First-principles data

C1 N1 Ti2 [R-3m, no. 166] was studied in r2SCAN, where its real part of the relative permittivity at 633 nm equals 3.2 and its dielectric loss factor ε″ at 633 nm wavelength equals 6.1.
F5 Mn1 Yb1 [C2/c, no. 15] was studied in HSE06, where its computed smallest direct gap equals 2.32 eV.
Within HSE06, Na2ZnNiF6 [P21/c] is found to have a computed smallest direct gap of 6.23 eV.
Sb1 Sn3 Zr5 [P6_3/mcm, no. 193] was studied in r2SCAN, where its interband contribution to ε_2 at 0.5 eV equals 43, its interband contribution to ε_2 at 0.75 eV equals 40, its interband contribution to ε_2 at 1 eV equals 33, its interband contribution to ε_2 at 1.25 eV equals 26, its interband contribution to ε_2 at 1.5 eV equals 22 and its interband contribution to ε_2 at 2 eV equals 17.